First-principles data

With HSE06 hybrid DFT, we obtain for N on O's site with added H near the interface of amorphous SiO2 on amorphous InGaZnO4 (model 2) (3.5 Å into the amorphous InGaZnO4 from interface 2) (remark: one site in one model; includes a wider rearrangement of the stack; an unsure charge correction; its depth differs with its charge; the passivant doesn't stay bonded at the defect; not checked against measurements) a hydrogen binding energy with respect to interstitial H 5.0 Å into amorphous InGaZnO4 (positive = bound), Fermi level at the valence-band maximum of amorphous InGaZnO4 of -0.39 eV.